Calculated properties

BaPbLu4O8 (space group #38) / HSE (remark: doubtful: the cell and its end members may not have kept one structure) / energy of mixing ΔE_mix (reference states: BaLu2O4 and PbLu2O4, both in space group Cmcm) 0.338 meV atom⁻¹